Computed values

Compound, Space group, Functional, Electron effective mass [m_e]
GaZrSbO₆, P4₂nm, DFT-r2SCAN, 0.49
cobalt chromate, Cmcm, r2SCAN+U, 3.00
NiPd₂O₂(SeO₄), C2/c, r2SCAN+U, 2.60
Sr₂BiRhO₆, C2/m, DFT-r2SCAN, 1.40
Ba₄Hf₃O₁₀, I4/mmm, DFT-r2SCAN, 0.74
AgRhS2, R-3m, DFT-r2SCAN, 0.32
Sr₂PN₃, Cmce, DFT-r2SCAN, 0.56
Tl2YBiS4, P2/m, r2SCAN+rVV10, 0.26
Ag₄O₂N₂S, Pna2₁, DFT-r2SCAN, 0.57
SrBiF₅, Pbcm, DFT-r2SCAN, 0.88
dilithium tetrachlorocuprate, C2/m, DFT-r2SCAN, 33.00
Cu₃Mn₂O₈, P1̄, r2SCAN+U, 4.10
Na₂Li₂PtO₄, C2/m, DFT-r2SCAN, 1.10
Na₆MoAs₄, P6₃mc, r2SCAN+rVV10, 2.10
CaAg₂ZrF₈, Pmmm, DFT-r2SCAN, 0.68
C₁₄H₁₂N₆S₂, P1̄, r2SCAN+rVV10, 18.00